Q: What does DFT-r2SCAN give for Rh in an interstitial position (Rh_i) in beta-Si3N4 (charge -1, atom: N with 3 Si at 1.71 to 1.76 Å, 2.9 Å from the defect)?
A: The net Bader charge on N in the ground state is -2.31 e and the shift in the QTAIM atomic charge of N from its value in the defect-free crystal is 0.00 e.